{"formula": "lanthanum sulfide(010)", "sg": "C2/m, No. 12", "case": "18.9 Å thin film", "xc": "PBEsol", "surface energy [J/m2]": 0.42}
{"formula": "LiSrP(11-20)", "sg": "P-6m2, No. 187", "case": "10.6 Å thin film", "xc": "r²SCAN+D4+SOC", "surface energy [J/m2]": 1.01}
{"formula": "In2AlAs2Sb(100)", "sg": "I-4m2, No. 119", "case": "8.6 Å thin film", "xc": "HSE06", "surface energy [J/m2]": 0.52}
{"formula": "Rh4PtGa5(110)", "sg": "P4/mmm, No. 123", "case": "6.2 Å thin film", "xc": "PET-OMat-S (machine-learned potential)", "surface energy [J/m2]": 1.13}
{"formula": "K2HfH6(10-10)", "sg": "P-62m, No. 189", "case": "10.9 Å thin film", "xc": "WC", "remark": "doubtful: it includes the strain energy of another functional's geometry", "surface energy [J/m2]": 0.40}
{"formula": "Fe5Ni6Cu", "sg": "Cmmm", "case": "(010) surface, 10.5 Å film", "xc": "EAM (force field)", "surface energy [J/m2]": 1.75}
{"formula": "Ti3FeRh2(110)", "sg": "P4/mmm, No. 123", "case": "8.2 Å thin film", "xc": "r2SCAN", "surface energy [J/m2]": 2.24}
{"formula": "LaCu2SnSb", "sg": "P4/nmm", "case": "(110) surface, 4.4 Å film", "xc": "BEEF-vdW", "remark": "doubtful: it includes the strain energy of another functional's geometry", "surface energy [J/m2]": 0.79}
{"formula": "CsKNaP(10-10)", "sg": "P-3m1, No. 164", "case": "9.0 Å thin film", "xc": "r2SCAN", "surface energy [J/m2]": 0.28}
{"formula": "Ti3InN", "sg": "C2/m", "case": "(100) surface, 4.4 Å film", "xc": "WC", "remark": "doubtful: it includes the strain energy of another functional's geometry", "surface energy [J/m2]": 1.77}
{"formula": "Y3AuAl3Si2", "sg": "P-62m", "case": "(10-10) surface, 17.9 Å film", "xc": "SevenNet-l3i5 (machine-learned potential)", "surface energy [J/m2]": 1.12}
{"formula": "Y3Sc2", "sg": "R-3m", "case": "(11-20) surface, 5.1 Å film", "xc": "r2SCAN", "surface energy [J/m2]": 1.17}